When the reaction O-H* + RuCpEt(CO)2 → O-RuEt(CO)2* + CpH (RuCpEt(CO)2 = dicarbonyl(cyclopentadienyl)(ethyl)ruthenium) at a full inhibitor layer of (dimethylamino)trimethylsilane (bound by SiMe3(NMe2) + H* → SiC3H9* + C2H7N; 2.8 per nm²) on amorphous SiO2 surface bearing 4.1 OH groups per nm² (1.45 nm² surface unit cell) is calculated with ωB97M-V//r2SCAN+rVV10 (remark: not checked against measurements; a higher saddle may lie on the way; an unconfirmed saddle; one patch of a glass that a learned potential made; the slab has a lower form), the transition-state energy (relative to the separated reactants) is 2.51 eV, the activation barrier (from the adsorbed state) is 3.22 eV and the shift of the transition-state energy by the inhibitor (inhibited less uninhibited surface, each at its best site) is 1.92 eV.